First-principles data

gaseous RhH(CO)4⁻, doublet, rearranged, anion of: tetracarbonylhydridorhodium; ωB97X-D3(BJ); Rh-H distance 2.718 Å; shortest Rh-C distance 1.898 Å
saddle point for gas-phase formation of Rh(SiH₃)(CO)₄ from RhH(CO)₄ and SiH₂ by insertion, elementary reaction 1 of 2 in the spin-singlet route; ωB97X-D3(BJ); Rh-H distance (bond that the reaction breaks) 1.60 Å; Rh-H Mayer bond order (bond that the reaction breaks) 0.71; Rh-Si distance (bond that the reaction forms) 2.81 Å; Rh-Si Mayer bond order (bond that the reaction forms) 0.38; Si-H distance (bond that the reaction forms) 2.13 Å; Si-H Mayer bond order (bond that the reaction forms) 0.14